Calculated properties

| Formula | System | Method | Remark | Electronic reaction energy [eV] | Reaction free energy with each gas at 1 bar (200 °C) [eV] | Reaction free energy with each gas at 1 bar (300 °C) [eV] | Reaction free energy with each gas at 1 bar (400 °C) [eV] |
|---|---|---|---|---|---|---|---|
| reaction 5 Mo(CO)6(g) + Si3H8(g) -> Mo5Si3(s) + 30 CO(g) + 4 H2(g), per formula unit of Mo5Si3 | - | rev-vdW-DF2 | this method missed its lab check, putting depositions too far uphill | 21.58 | 1.36 | -2.48 | -6.26 |
| reaction Ni(acac)2(g) + 2 BH3(g) → Ni(s) + 2 BH2OC(CH3)(CHC(CH3)(O))(g) + H2(g) | acac: acetylacetonate | rev-vdW-DF2 | this method missed its lab check, putting depositions too far uphill | -4.04 | -3.88 | -3.85 | -3.83 |